spinel magnesium thiochromite | r2SCAN | ω_max 413 1/cm | maximum ω_LO(Γ) 402 1/cm | average phonon frequency 258 1/cm | first-moment Debye temperature 494 K | largest phonon band gap 14 1/cm | vibrational zero-point energy 47.9 meV/atom
Cu2B2Se3S [C2], at 600 K | r2SCAN | phonon thermal conductivity in the a direction inside one 100 nm grain 2.1 W/m·K | single-grain lattice thermal conductivity κ_l (b axis, 100 nm grain) 2.1 W/m·K | κ_L along c in a single 100 nm grain 2.0 W/m·K
RhGaZn₃O₆ [#160] | r2SCAN (remark: signs depend on the cell's orientation) | piezoelectric constant e15 -0.12 C m⁻² | piezoelectric constant e22 0.08 C m⁻² | piezoelectric constant e31 -0.11 C m⁻² | piezoelectric constant e33 0.29 C m⁻²
SnHgCu₂TeS₃ [#8], hole carriers | r²SCAN+SOC (remark: The undoped crystal's own electrons and holes change the coefficient by 10 μV/K or more up to 10¹⁹ per cm³ at 300 K, up to 10²⁰ at 600 K and up to 10²⁰ at 900 K, and the second set's often at heavier doping and lower temperature too. Those values, of which some even have their sign reversed, hang on the gap, and on giving electrons and holes the same relaxation time. r2SCAN usually makes a gap too narrow. HSE06 gives these bands a gap of 0.51 eV) | Seebeck coefficient α for a doping density of 1e+18/cm³ at 300 K -37 μV/K | Seebeck coefficient α for a doping density of 1e+19/cm³ at 300 K 132 μV/K | Seebeck coefficient α for a doping density of 1e+20/cm³ at 300 K 153 μV/K | Seebeck coefficient α for a doping density of 1e+21/cm³ at 300 K 71 μV/K
ZnTi(BO3)2 [P21/c], at 600 K | r2SCAN | cutoff frequency for 50% of the phonon heat transport 105 1/cm | cutoff frequency for 90% of the phonon heat transport 494 1/cm
monoclinic SiP2O7 [P21/c], at 600 K | r2SCAN | phonon thermal conductivity in the a direction inside one 100 nm grain 5.1 W/m·K | single-grain lattice thermal conductivity κ_l (b axis, 100 nm grain) 3.4 W/m·K | κ_L along c in a single 100 nm grain 4.6 W/m·K
SrNi2F6 [P-31m], at 300 K | r²SCAN+U | cutoff frequency for 50% of the phonon heat transport 57 1/cm | cutoff frequency for 90% of the phonon heat transport 138 1/cm
CsCu2Cl3 [Cmcm], electrons | r²SCAN+SOC | Seebeck coefficient α for a doping density of 1e+18/cm³ at 600 K -471 μV/K | Seebeck coefficient α for a doping density of 1e+19/cm³ at 600 K -276 μV/K | Seebeck coefficient α for a doping density of 1e+20/cm³ at 600 K -109 μV/K
BeCdTe₂ [#122] | r²SCAN+rVV10 | computed direct band gap 2.35 eV | computed band gap including spin-orbit coupling 2.04 eV
Zr6Ru7Al16 [Fm-3m] | r2SCAN (remark: has imaginary modes; without LO-TO splitting) | ω_max(Γ) 388 1/cm
VRbF₄ [#65] | r²SCAN+U | formation energy relative to the convex hull 28 meV/atom | volumetric mass density 3.61 g/cm³
InCdAgS₃ [#8] | r²SCAN+rVV10 | percentage lattice strain Δa/a at 1% volume dilatation 0.30 | percent change in lattice parameter b per 1% change in volume 0.36 | Δc/c (%) per 1% ΔV/V 0.33
GaLaSr₂O₅ [#69], hole carriers | HSE06+SOC | peak τ-scaled power factor σS²/τ at 300 K 13 ×10¹⁰ W/(m K² s) | peak τ-scaled power factor σS²/τ at 600 K 37 ×10¹⁰ W/(m K² s) | peak τ-scaled power factor σS²/τ at 900 K 54 ×10¹⁰ W/(m K² s)
ScYBa₂S₅ [#36] | r²SCAN+rVV10 and r²SCAN | effective longitudinal optical phonon frequency 34 meV
AlCdCuTe₃ [#8], at a temperature of 300 K | r²SCAN+rVV10 | median free path ℓ of the phonons that carry heat 140 nm | median velocity of the phonons responsible for heat conduction 1.8 km s⁻¹ | τ_median of heat-conducting phonons 69 ps
cadmium oxide [#186], conduction electrons | r²SCAN+SOC (remark: The undoped crystal's own electrons and holes change the coefficient by 10 μV/K or more up to 10¹⁸ per cm³ at 300 K, up to 10¹⁹ at 600 K and up to 10¹⁹ at 900 K, and the second set's often at heavier doping and lower temperature too. Those values hang on the gap, and on giving electrons and holes the same relaxation time. r2SCAN usually makes a gap too narrow. HSE06 gives these bands a gap of 1.03 eV) | maximum power factor divided by relaxation time at 300 K with a Seebeck coefficient magnitude of at least 100 μV/K 0.70 ×10¹⁰ W/(m K² s) | maximum power factor divided by relaxation time at 600 K with a Seebeck coefficient magnitude of at least 100 μV/K 2.3 ×10¹⁰ W/(m K² s) | maximum power factor divided by relaxation time at 900 K with a Seebeck coefficient magnitude of at least 100 μV/K 4.7 ×10¹⁰ W/(m K² s)
In₄CdP₄Se [#160], conduction electrons | HSE06+SOC | Seebeck coefficient α for a doping density of 1e+18/cm³ at 600 K -284 μV/K | Seebeck coefficient α for a doping density of 1e+19/cm³ at 600 K -118 μV/K
Ag₂BaGeS₄ [#121] | r²SCAN+SOC | relaxation-time-normalized electrical conductivity of the undoped crystal parallel to the a axis at 600 K 0.00013 ×10¹⁸ per Ω m s | relaxation-time-normalized electrical conductivity of the undoped crystal parallel to the a axis at 900 K 0.0069 ×10¹⁸ per Ω m s | relaxation-time-normalized electrical conductivity of the undoped crystal parallel to the c axis at 600 K 7.7e-05 ×10¹⁸ per Ω m s | relaxation-time-normalized electrical conductivity of the undoped crystal parallel to the c axis at 900 K 0.0041 ×10¹⁸ per Ω m s
Fe₂SrOS₂ [#59], at a temperature of 300 K | r2SCAN | phonon thermal conductivity in the a direction inside one 100 nm grain 3.8 W/m·K | single-grain lattice thermal conductivity κ_l (b axis, 100 nm grain) 2.5 W/m·K | κ_L along c in a single 100 nm grain 2.4 W/m·K
Pt₂PdSrO₆ [#65] | r2SCAN | Fröhlich α (electrons) 1.08 | binding energy of the electron polaron 41 meV | electron effective mass including polaronic renormalisation 3.5 m₀ | effective longitudinal optical phonon frequency 38 meV
SnCr₂MgSe₆ [#146] | r2SCAN | averaged Mg self-IFC 77 N/m | averaged Cr self-IFC 137 N/m | averaged Sn self-IFC 141 N/m | averaged Se self-IFC 115 N/m
barium nickel pyrophosphate [#2] | r²SCAN+U and HSE06 | static ε_r 8
FeAgO₄ [#2], at a temperature of 300 K | r²SCAN+U | upper cut-off frequency enclosing 50% of the integrated spectral thermal conductivity κ(ω) for 100 nm grains 65 1/cm | upper cut-off frequency enclosing 90% of the integrated spectral thermal conductivity κ(ω) for 100 nm grains 175 1/cm
HgSbP [#156], at a temperature of 300 K | r²SCAN+rVV10 | upper cut-off frequency enclosing 50% of the integrated spectral thermal conductivity κ(ω) for 100 nm grains 51 1/cm | upper cut-off frequency enclosing 90% of the integrated spectral thermal conductivity κ(ω) for 100 nm grains 218 1/cm